DFT results

Q: What does DFT (r2SCAN) give for a Zn atom (bonded to 4 O; 2.43 Å from the defect) at interstitial H (charge +1; as a hydroxyl; nearest metals Zn at 2.4 Å, Ga at 2.5 Å, In at 2.6 Å, In at 2.8 Å and In at 2.9 Å) in amorphous oxide with a metal composition of In:Ga:Zn = 4:1:1 (remark: such values missed their lab check; a learned potential made the glass; the sign means little, as η is near 1)?
A: The ⁶⁷Zn NMR quadrupolar coupling parameter C_Q is -20.7 MHz and the η (EFG) is 0.98.

Q: What does LAK on r2SCAN geometries give for a Zn atom (with a share of the trapped electrons; neighbours O at 1.95, 2.01 and 2.04 Å; nearest metal In at 2.60 Å; 4.8 Å from the defect) at interstitial H (charge -1; as a hydroxyl; nearest metals Ga at 2.5 Å, Zn at 2.7 Å, Ga at 2.8 Å, Zn at 2.9 Å and In at 2.9 Å) in amorphous oxide with a metal composition of In:Ga:Zn = 1:3:6 (remark: such values missed their lab check; a learned potential made the glass; metals trap two of the electrons, and in HSE06 such forms are almost never as stable as charge +1; includes a lasting rearrangement of the glass)?
A: The ⁶⁷Zn NMR quadrupolar coupling parameter C_Q is 19.7 MHz and the η (EFG) is 0.45.

Q: What does HSE06 on r2SCAN geometries give for a Zn atom (bonded to 4 O; 3.91 Å from the defect) at interstitial H (charge +1; as a hydroxyl; nearest metals Ga at 2.4 Å, Zn at 2.4 Å, Zn at 2.5 Å, Zn at 2.9 Å and Zn at 3.0 Å) in amorphous Ga-Zn oxide (Ga:Zn = 1:2) (remark: such values missed their lab check; a learned potential made the glass; includes a lasting rearrangement of the glass)?
A: The ⁶⁷Zn NMR quadrupolar coupling parameter C_Q is 28.8 MHz.

Q: What does DFT (r2SCAN) give for a Zn atom (bonded to 4 O; 3.93 Å from the defect) at an O vacancy holding one H (charge +1; as H on metal; the missing O was bonded to 1 Ga and 2 Zn; nearest metals Zn at 1.6 Å, Zn at 1.9 Å, Ga at 2.8 Å, Ga at 3.2 Å and Ga at 3.4 Å) in amorphous GaZnO_x (Ga/Zn = 1/1) (remark: such values missed their lab check; a learned potential made the glass; includes a lasting rearrangement of the glass)?
A: The ⁶⁷Zn NMR quadrupolar coupling parameter C_Q is 24.3 MHz and the η (EFG) is 0.68.

Q: What does LAK on r2SCAN geometries give for a Zn atom (bonded to 4 O; 3.08 Å from the defect) at interstitial H (charge -1; as a hydroxyl; nearest metals Zn at 2.4 Å, Zn at 2.6 Å, Zn at 2.7 Å, Zn at 2.9 Å and Zn at 3.0 Å) in amorphous In-Zn oxide (In:Zn = 1:5) (remark: such values missed their lab check; a learned potential made the glass; it may ionize in a larger cell; metals trap two of the electrons, and in HSE06 such forms are almost never as stable as charge +1)?
A: The ⁶⁷Zn NMR quadrupolar coupling parameter C_Q is -26.9 MHz.

Q: What does LAK on r2SCAN geometries give for a Zn atom (bonded to 4 O; 3.13 Å from the defect) at an O vacancy holding two H (charge +2; as one H on metal and a hydroxyl; the missing O was bonded to 2 Ga and 1 Zn; nearest metals Ga at 1.8 Å, Ga at 1.9 Å, Zn at 3.2 Å, Ga at 3.4 Å and Ga at 3.5 Å) in amorphous Ga-Zn oxide (Ga:Zn = 2:1) (remark: such values missed their lab check; a learned potential made the glass)?
A: The ⁶⁷Zn NMR quadrupolar coupling parameter C_Q is -13.7 MHz.

Q: What does DFT (r2SCAN) give for a Zn atom (bonded to 4 O; 3.86 Å from the defect) at an O vacancy holding two H (charge 0; as two H on metals; the missing O was bonded to 2 In, 1 Ga and 1 Zn; nearest metals Zn at 2.1 Å, Ga at 2.1 Å, In at 2.2 Å, In at 2.3 Å and In at 3.4 Å) in amorphous In-Ga-Zn oxide (In:Ga:Zn = 5:1:3) (remark: such values missed their lab check; a learned potential made the glass)?
A: The ⁶⁷Zn NMR quadrupolar coupling parameter C_Q is -23.6 MHz and the η (EFG) is 0.68.

Q: What does LAK on r2SCAN geometries give for a Zn atom (bonded to 4 O at 1.89 to 2.24 Å) in amorphous oxide with a metal composition of In:Ga:Zn = 1:2:1 (pristine structure from quench run 8) (remark: such values missed their lab check; a learned potential made the glass)?
A: The ⁶⁷Zn NMR quadrupolar coupling parameter C_Q is 31.1 MHz.

Task: estimate the DFT (r2SCAN) result for a Zn atom (bonded to 5 O; 3.63 Å from the defect) at interstitial H (charge +1; as a hydroxyl; nearest metals Ga at 2.6 Å, Zn at 2.6 Å, In at 2.7 Å, In at 2.7 Å and In at 2.7 Å) in amorphous oxide with a metal composition of In:Ga:Zn = 2:3:1 (remark: such values missed their lab check; a learned potential made the glass; the structure isn't a minimum in HSE06; includes a lasting rearrangement of the glass).
Answer: ⁶⁷Zn NMR quadrupolar coupling parameter C_Q -37.5 MHz and η (EFG) 0.37

Task: estimate the DFT (r2SCAN) result for a Zn atom (neighbours O at 1.98, 2.01 and 2.02 Å; H at 1.63 Å; nearest metal Zn at 2.68 Å; 1.63 Å from the defect) at an O vacancy holding one H (charge +1; as H on metal; the missing O was bonded to 3 Zn; nearest metals Zn at 1.7 Å, Zn at 1.8 Å, Zn at 2.7 Å, Zn at 2.9 Å and Zn at 3.2 Å) in amorphous In-Zn oxide (In:Zn = 1:2) (remark: such values missed their lab check; a learned potential made the glass).
Answer: ⁶⁷Zn NMR quadrupolar coupling parameter C_Q 26.7 MHz and η (EFG) 0.31

Q: What does LAK on r2SCAN geometries give for a Zn atom (with a share of the trapped electrons; neighbours O at 2.02, 2.04 and 2.08 Å; nearest metal Ga at 2.56 Å; 1.73 Å from the defect) at an O vacancy (charge 0; the missing O was bonded to 1 Ga and 2 Zn; nearest metals Ga at 1.5 Å, Zn at 1.7 Å, Zn at 2.2 Å, Zn at 3.1 Å and Zn at 3.2 Å) in amorphous oxide with a metal composition of In:Ga:Zn = 1:1:4 (remark: such values missed their lab check; a learned potential made the glass)?
A: The ⁶⁷Zn NMR quadrupolar coupling parameter C_Q is 12.6 MHz and the η (EFG) is 0.61.

Q: What does DFT (r2SCAN) give for a Zn atom (bonded to 4 O; 3.15 Å from the defect) at an O vacancy (charge +2; the missing O was bonded to 1 In and 2 Ga; nearest metals In at 2.2 Å, Ga at 2.4 Å, Ga at 2.8 Å, Ga at 2.9 Å and Zn at 3.0 Å) in amorphous oxide with a metal composition of In:Ga:Zn = 1:3:2 (remark: such values missed their lab check; a learned potential made the glass)?
A: The ⁶⁷Zn NMR quadrupolar coupling parameter C_Q is 14.5 MHz and the η (EFG) is 0.52.

Task: estimate the HSE06 on r2SCAN geometries result for a Zn atom (bonded to 4 O; 3.85 Å from the defect) at interstitial H (charge +1; as a hydroxyl; nearest metals Zn at 2.4 Å, Zn at 2.4 Å, Zn at 2.5 Å, Zn at 2.5 Å and Zn at 2.7 Å) in amorphous GaZnO_x (Ga/Zn = 1/5) (remark: such values missed their lab check; a learned potential made the glass).
Answer: ⁶⁷Zn NMR quadrupolar coupling parameter C_Q -6.9 MHz

Q: What does LAK on r2SCAN geometries give for a Zn atom (bonded to 4 O at 1.90 to 2.11 Å) in amorphous InZnO_x (In/Zn = 5/1) (pristine structure from quench run 6) (remark: such values missed their lab check; a learned potential made the glass)?
A: The ⁶⁷Zn NMR quadrupolar coupling parameter C_Q is 23.0 MHz.

Q: What does LAK on r2SCAN geometries give for a Zn atom (neighbours O at 1.96, 2.00 and 2.03 Å; H at 1.57 Å; nearest metal Zn at 2.72 Å; 1.57 Å from the defect) at an O vacancy with one H 2.3 Å away (charge +1; as H on metal; the missing O was bonded to 1 In, 1 Ga and 2 Zn; the metals nearest to the vacant site are Ga at 2.0 Å, Zn at 2.2 Å, Zn at 2.4 Å, In at 3.0 Å and Ga at 3.1 Å) in amorphous InGaZnO4 (remark: such values missed their lab check; a learned potential made the glass)?
A: The ⁶⁷Zn NMR quadrupolar coupling parameter C_Q is -18.4 MHz and the η (EFG) is 0.77.

Q: What does DFT (r2SCAN) give for a Zn atom (bonded to 4 O; 3.38 Å from the defect) at an O vacancy holding one H (charge -1; as H on metal; the missing O was bonded to 3 In and 1 Ga; nearest metals In at 2.2 Å, In at 2.6 Å, Ga at 2.7 Å, In at 2.8 Å and In at 3.3 Å) in amorphous oxide with a metal composition of In:Ga:Zn = 5:1:6 (remark: such values missed their lab check; a learned potential made the glass; it may ionize in a larger cell; metals trap two of the electrons, and in HSE06 such forms are almost never as stable as charge +1)?
A: The ⁶⁷Zn NMR quadrupolar coupling parameter C_Q is 18.4 MHz and the η (EFG) is 0.68.

Q: What does LAK on r2SCAN geometries give for a Zn atom (bonded to 5 O; to 4 O without the defect; 2.54 Å from the defect) at an O vacancy holding two H (charge +2; as one H on metal and a hydroxyl; the missing O was bonded to 3 In and 1 Zn; nearest metals Zn at 1.7 Å, In at 2.0 Å, In at 2.6 Å, In at 3.0 Å and In at 3.6 Å) in amorphous In-Zn oxide (In:Zn = 1:3) (remark: such values missed their lab check; a learned potential made the glass)?
A: The ⁶⁷Zn NMR quadrupolar coupling parameter C_Q is -29.8 MHz.

Q: What does LAK on r2SCAN geometries give for a Zn atom (bonded to 4 O; 3.90 Å from the defect) at two interstitial H from a split H2 (charge 0; as one H on metal and a hydroxyl; the metals nearest to either H are Zn at 1.7 Å, Zn at 1.8 Å, Zn at 2.2 Å, In at 2.6 Å and In at 2.8 Å) in amorphous oxide with a metal composition of In:Ga:Zn = 2:1:3 (remark: such values missed their lab check; a learned potential made the glass)?
A: The ⁶⁷Zn NMR quadrupolar coupling parameter C_Q is 24.6 MHz.

Task: estimate the HSE06 on r2SCAN geometries result for a Zn atom (bonded to 4 O; 2.48 Å from the defect) at interstitial H (charge +1; as a hydroxyl; nearest metals Ga at 2.4 Å, Zn at 2.5 Å, Ga at 3.1 Å, Ga at 3.2 Å and Ga at 3.3 Å) in amorphous In-Ga-Zn oxide (In:Ga:Zn = 1:4:1) (remark: such values missed their lab check; a learned potential made the glass; includes a lasting rearrangement of the glass).
Answer: ⁶⁷Zn NMR quadrupolar coupling parameter C_Q -21.1 MHz

Task: estimate the DFT (r2SCAN) result for a Zn atom (bonded to 4 O; 3.45 Å from the defect) at an O vacancy (charge 0; the missing O was bonded to 2 Ga and 1 Zn; nearest metals Ga at 1.3 Å, Zn at 1.8 Å, Ga at 2.4 Å, Ga at 2.9 Å and Zn at 3.5 Å) in amorphous Ga-Zn oxide (Ga:Zn = 5:1) (remark: such values missed their lab check; a learned potential made the glass).
Answer: ⁶⁷Zn NMR quadrupolar coupling parameter C_Q 10.2 MHz and η (EFG) 0.28